When the reaction HCOOH* + O* → HCOO* + OH* on the Mo(110) surface is calculated with rev-vdW-DF2 (remark: not checked against measurements), the energy change of the surface reaction, each species adsorbed on its own is -0.02 eV.
We ran optB88-vdW//rev-vdW-DF2 on N2H4* dissociation to NH2NH* and H* on the Ru(0001) surface with 1.3 preadsorbed EtCp ligands per nm² (periodic surface cell of 1.59 square nanometres) (remark: not checked against measurements) and found that its energy change of the surface reaction, each species adsorbed on its own is -0.68 eV.